Simulation summary

PET-OMat-S (machine-learned potential) predicts that orthorhombic Rb₂K₂SeS (space group Pmn2₁, orthorhombic) (biaxially strained by +0.5% in the (010) plane) has an E_strained − E_unstrained of 0.209 meV atom⁻¹ and a mean in-plane stress σ∥ (positive = tensile) of 0.178 GPa.
GGA-PBEsol gives Cs2H2FCl3 (space group Fmm2) (-1.2% uniaxial strain along [100]) an E_strained − E_unstrained of 0.176 meV atom⁻¹ and a uniaxial stress (tension positive) of -0.172 GPa.
r²SCAN predicts that PbSe2 (space group I4/mcm) (-1.5% uniaxial strain along [100]) has an E_strained − E_unstrained of 0.463 meV atom⁻¹ and a uniaxial stress (tension positive) of -0.368 GPa.
r²SCAN predicts that scheelite-type BaMoO4 (space group I41/a) (+0.75% biaxial strain in the (001) plane) has an E_strained − E_unstrained of 0.611 meV atom⁻¹ and a mean in-plane stress σ∥ (positive = tensile) of 0.772 GPa.
GGA-PBEsol gives monoclinic Mg₃Nb₂O₈ (space group C2/m, monoclinic) (-3% uniaxial deformation along [001]) an E_strained − E_unstrained of 4.673 meV atom⁻¹ and a uniaxial stress (tension positive) of -4.182 GPa.
SevenNet-l3i5 (machine-learned potential) gives B2 CoGa (space group Pm3̄m, cubic) (+4.5% [001]/[110] shear strain) an E_strained − E_unstrained of 6.299 meV atom⁻¹ and a σ_shear of 3.804 GPa.
r²SCAN predicts that tetragonal In₂Te₅ (space group I4/m, tetragonal) (biaxially strained by -4.5% in the (001) plane) has an E_strained − E_unstrained of 19.93 meV atom⁻¹ and a mean in-plane stress σ∥ (positive = tensile) of -2.349 GPa.
PET-OMat-S (machine-learned potential) gives zinc-blende BeS (space group F4̄3m, cubic) (ε = +2% along [001], all other strain components zero) an E_strained − E_unstrained of 2.847 meV atom⁻¹ and a uniaxial stress (tension positive) of 3.089 GPa.